DFT results

Task: estimate the r2SCAN meta-GGA result for a Zn atom (bonded to 3 O and 1 H; to 3 O without the defect; 1.71 Å from the defect) at an O vacancy holding two H (charge 0; as two H on metals; the missing O was bonded to 1 Ga and 2 Zn; nearest metals Zn at 1.7 Å, Ga at 2.2 Å, Zn at 2.6 Å, Zn at 3.3 Å and Ga at 3.7 Å) in low-density a-InGaZnO4 model with ρ = 5.53 g·cm⁻³ (remark: not checked against measurements; a learned potential made the glass; includes a lasting rearrangement of the glass; with the core hole its sign may differ).
Answer: initial-state Zn 1s core-level shift (CLS) from the mean Zn binding energy in the defect-free film 0.06 eV and initial-state Zn 1s core-level shift (CLS) from the same atom's binding energy in the pristine structure -0.86 eV